First-principles data

1. monoclinic InGa₄P₃As₂ [Cm]: PET-OMAD-S (machine-learned potential) bulk modulus K 69 GPa
2. trigonal Ni₂In₃ (0001) surface [P-3m1], 5.3 Å slab: DFT (PBEsol) near-Fermi-level density of states (DOS, window half-width ≈ 0.2 eV) 0.671 states/eV per atom
3. monoclinic SnSi₄C₃Ge₂ [Cm], P-for-Ge substitution (site 2 of 2), 1/6 substitution: DFT (PBE) substitution energy E_sub -0.8 eV
4. w-AlN (10-10) surface, 13.6 Å slab: r2SCAN meta-GGA EA 2.7 eV; vs measured: AlN (P63mc): electron affinity = 1.9 eV
5. tetragonal Cs₂PbSnBr₆ [P4/mmm]: PET-OMAD-S (machine-learned potential) formation energy from the elements -1.4 eV/atom
6. hexagonal Ta₅NbN₆ [P-62m]: DFT (PBEsol) V/N 11 Å³/atom
7. scheelite SrWO₄ (001) surface [I4₁/a], 5.9 Å slab: HSE06@PBE EA 1.8 eV
8. CoNiGeSi [P21]: MACE-MPA-0 (machine-learned potential) bulk modulus K 184 GPa
9. trigonal Cd₃Se₂Te (11-20) surface [P3m1], 4.5 Å slab: PET-OMat-S (machine-learned potential) surface energy per unit area 0.2 J m-2
10. monoclinic NbWMoS₆ [Cm]: r2SCAN+rVV10 near-Fermi-level density of states (DOS, window half-width ≈ 0.2 eV) 0.307 states/eV per atom
11. cubic LiCdPtSn (110) surface [F-43m], 9.2 Å slab: WC work function φ 4.0 eV
12. In2AlPAs2 [Cm], neutral Al-on-P antisite, 36-atom cell: PBE0 largest local magnetic moment (spin contribution) 0.153 μ_B
13. tetragonal LaRu₂P₂ (101) surface [I4/mmm], 3.8 Å slab: DFT (PBEsol) average distance from each atom to its closest neighbor 2.414 Å, slab thickness between the outermost nuclei 2.401 Å, shortest nearest-neighbor distance 2.261 Å
14. tetragonal LaB₅C (110) surface [P4mm], 11.8 Å slab: DFT (PBE) average distance from each atom to its closest neighbor 1.812 Å, slab thickness between the outermost nuclei 10.61 Å, shortest nearest-neighbor distance 1.560 Å
15. tetragonal YCuAsP [P4/nmm]: DFT (PBEsol) lowest zone-centre optic mode frequency (negative when imaginary) 76.17 cm⁻¹
16. orthorhombic ZrNiSi₂ [Pmn2₁]: PET-OMat-S (machine-learned potential) V/N 14 Å³/atom
17. khatyrkite (Al₂Cu), (100) surface plane, 9.0 Å slab: PBEsol+D3(BJ) work function φ 4.2 eV
18. rhombohedral CoNiGe₂Si₂ (11-20) surface [R3m], 3.9 Å slab: r2SCAN meta-GGA work function φ 4.6 eV
19. tetragonal TiV₂MoO₁₀ [P4mm], Cl-for-O substitution (next to 1 V), 10% Cl doping: DFT (PBE) (remark: doubtful: the moment doesn't fit the electron count, so bands are partly filled on this k-mesh) net spin magnetic moment per cell 0.875 μ_B, largest local magnetic moment (spin contribution) 0.224 μ_B
20. rhombohedral Sn₂SSe (11-20) surface [R-3m], 6.3 Å slab: r2SCAN meta-GGA surface energy per unit area 0.5 J m-2
21. w-BN (10-10) surface [P6₃mc], 4.4 Å slab: HSE06 hybrid DFT ionization energy 6.5 eV
22. HfC [P63mc]: DFT (PBE) computed bandgap energy 0.0 eV
23. tetragonal FePt₂Ni [P4/mmm], Pd-for-Ni substitution, 1/8 substitution: r2SCAN meta-GGA (remark: not the ground state; doubtful: it includes the strain energy of another functional's geometry) substitution energy E_sub 0.2 eV
24. orthorhombic BaGe₅ (110) surface [Imma], 4.2 Å slab: rSCAN (remark: doubtful: it includes the strain energy of another functional's geometry) surface energy per unit area 0.4 J m-2
25. C49-TiSi₂ (001) surface, 3.6 Å slab: DFT (PBE) work function φ 4.4 eV; vs measured: TiSi2 (Fddd): work function = 4 eV
26. monoclinic Pt₃PdSi₄ [Pm]: DFT (PBEsol) lattice parameter a 5.556 Å, unit-cell edge length b 3.590 Å, cell parameter along the c axis 5.939 Å
27. rhombohedral YAlO₃ (11-20) surface [R-3c], 8.0 Å slab: SevenNet-0 (machine-learned potential) surface energy per unit area 1.2 J m-2
28. MoN [P63/mmc], Cr substituting for Mo (site 1 of 2), 1 in 16: DFT (PBE) (remark: doubtful) substitution energy E_sub 0.0 eV
29. monoclinic BaNi₂As₂ (001) surface [C2/m], 7.8 Å slab: optB88-vdW near-Fermi-level density of states (DOS, window half-width ≈ 0.2 eV) 0.526 states/eV per atom
30. α-cristobalite GeO2 [P41212], (001) surface, 5.4 Å film: PET-MAD-S 1.6 (machine-learned potential) surface energy per unit area 1.7 J m-2
31. rhombohedral Na₃SbSeS₃ [R3m]: DFT (PBE) formation energy from the elements -0.8 eV/atom
32. Mg6SiSn2 [Immm], (001) surface, 21.0 Å film: TPSS (remark: doubtful: it includes the strain energy of another functional's geometry) surface energy per unit area 0.7 J m-2